Formula  Space group  Theory  Remark  Result
Y2Ge2O7  C2/m  DFT (r2SCAN)  has imaginary modes  most imaginary phonon frequency -55 cm-1; highest phonon frequency 1005 cm-1; highest longitudinal phonon frequency at gamma 1005 cm-1
AlP2O6F  C2/c  DFT (r2SCAN)  has imaginary modes  most imaginary phonon frequency -302 cm-1; highest phonon frequency 1429 cm-1; highest longitudinal phonon frequency at gamma 1421 cm-1
BaLaGaS4  P2_1/m  r2SCAN+rVV10  has imaginary modes  most imaginary phonon frequency -55 cm-1; highest phonon frequency 396 cm-1; highest longitudinal phonon frequency at gamma 396 cm-1
Ba3IrO7  P4/mbm  DFT (r2SCAN)  has imaginary modes  most imaginary phonon frequency -74 cm-1
CaFeSbO5  C2/c  r2SCAN+U  has imaginary modes  most imaginary phonon frequency -38 cm-1; highest phonon frequency 820 cm-1
BaHf2F11  Ibam  DFT (r2SCAN)  has imaginary modes  most imaginary phonon frequency -58 cm-1
LaH3  Fm-3m  DFT (r2SCAN)  has imaginary modes  most imaginary phonon frequency -185 cm-1
Ba4ZnTiTa2O12  P4/mmm  DFT (r2SCAN)  has imaginary modes  most imaginary phonon frequency -160 cm-1; highest phonon frequency 805 cm-1